Computed values

Boltzmann equation in r2SCAN+U predicts that Cs3MnO4 (Pnma) (temperature: 300) has a mean width of the phonons, as a share of their frequency, at 300 K by the Boltzmann equation in r2SCAN+U of 16.8 %.